DFT results

DFT-PBEsol predicts that BaCaTi2O6 (barium calcium titanium oxide) [Pmm2] has a lowest optical phonon frequency at Γ (imaginary shown as negative) of -65.25 cm^-1.
DFT-PBEsol predicts that Ta3Ti2W3 intermetallic [Immm] (under uniaxial strain of +0.8% in the [001] direction) has a density of states within about 0.2 eV of the Fermi energy of 1.072 states/eV per atom, a strain energy per atom of 0.675 meV/atom and an applied uniaxial stress (σ > 0 for tension) of 1.660 GPa.
PET-MAD-S 1.6 (machine-learned potential) gives SrMoSe3 [Pm-3m] a volume per atom of 24.8 Å3/atom.
DFT (r2SCAN) gives Zr6RuCd2 [P-62m] a formation enthalpy of -0.18 eV atom⁻¹.
DFT (r2SCAN) predicts that Co5NiCu intermetallic [I4mm] has a net magnetic moment μ of 1.42 μB/atom.
DFT (r2SCAN) predicts that FeCo2Pt5 [Imma] has a volume per atom of 14.1 Å3/atom.
DFT-PBEsol gives YSc3Pd8Cu4 intermetallic [Immm] (under uniaxial strain of +0.75% in the [001] direction) a volume per atom of 15.3 Å3/atom.
GAM gives Pb2CSn [Ama2] ((001)-plane biaxial strain: +1.5%, cell clamped out of plane) a density of states within about 0.2 eV of the Fermi energy of 0.330 states/eV per atom.